Q: What does r2SCAN meta-GGA give for YFeF6 [Fm-3m] (remark: doubtful)?
A: The hole mass (harmonic mean over directions) is 1.371 m_e.

Task: estimate the r2SCAN meta-GGA result for the hafnium molybdenum tungsten oxide Hf2MoWO10 [Pm] (remark: doubtful).
Answer: hole mass (harmonic mean over directions) 2.791 m_e

Q: What does DFT (PBEsol) give for Cd3S4Se2Zn3 [Cm]?
A: The hole mass (harmonic mean over directions) is 0.290 m_e.

Q: What does DFT (PBEsol) give for Mg2Cd4S4TeSe [Cm]?
A: The hole mass (harmonic mean over directions) is 0.354 m_e, the shear modulus (Hill average) is 16.22 GPa, the Young's modulus (Hill average) is 44.27 GPa, the highest zone-centre vibration of the computed cell is 348.2 cm⁻¹, the energy of mixing from MgCd2S2Te and MgCd2S2Se in the Imm2 structure is 2.473 meV/atom and the Poisson's ratio (Hill average) is 0.364.

Q: What does DFT (PBEsol) give for SrReO3 [C2/m] (remark: doubtful)?
A: The hole mass (harmonic mean over directions) is 2.118 m_e.

Task: estimate the DFT (PBEsol) result for AsIn4P3 [P3m1] (remark: doubtful: the gap is so narrow that the bands may be inverted).
Answer: hole mass (harmonic mean over directions) 0.081 m_e

Task: estimate the BLYP+D3 result for BiSbSe3 [Cm].
Answer: hole mass (harmonic mean over directions) 0.718 m_e

Q: What does vdW-DF-cx give for a free-standing 2D crystal of CaMgP2Se6 [R3] (3 layers thick)?
A: The hole mass (harmonic mean over directions) is 0.821 m_e.

Task: estimate the r2SCAN+rVV10 result for a sheet of KC2N5H4O6 [P1] (2 layers).
Answer: hole mass (harmonic mean over directions) 2.254 m_e

Task: estimate the DFT-LDA result for the magnesium cadmium mercury sulfide MgCdHg4S6 [Cm].
Answer: hole mass (harmonic mean over directions) 0.184 m_e

Q: What does r2SCAN meta-GGA give for the sodium magnesium aluminum sulfide NaMg2AlS4 [I-42m] (remark: doubtful)?
A: The hole mass (harmonic mean over directions) is 1.897 m_e.

Q: What does DFT (PBEsol) give for the francium sodium aluminum chloride Fr2NaAlCl6 [Fm-3m] (remark: doubtful)?
A: The hole mass (harmonic mean over directions) is 1.862 m_e.

Task: estimate the TASK result for Li2MgSSe3Si [Cm] (remark: doubtful).
Answer: hole mass (harmonic mean over directions) 1.144 m_e

Task: estimate the r2SCAN+D3(BJ) result for Be3Se2S [C2/m].
Answer: hole mass (harmonic mean over directions) 0.629 m_e, shear modulus (Hill average) 22.35 GPa, Young's modulus (Hill average) 56.25 GPa, energy of mixing from BeSe and BeS in the P-3m1 structure 2.797 meV/atom and Poisson's ratio (Hill average) 0.258

Task: estimate the r2SCAN+D4 result for BiCsSTe [R3m] (remark: doubtful).
Answer: hole mass (harmonic mean over directions) 0.685 m_e

Task: estimate the DFT (PBEsol) result for AsLi2S4Tl [I-42m] (remark: doubtful).
Answer: hole mass (harmonic mean over directions) 0.697 m_e